HfSeH₂ (R-3m), biaxial ε∥ = -1%, (0001) plane by DD-r2SCANH → theoretical smallest direct gap 1.716 eV
La₂ZnPtO₆ (R-3) by HSE06 hybrid DFT → theoretical smallest direct gap 3.502 eV, hole mass (harmonic mean over directions) 1.847 m_e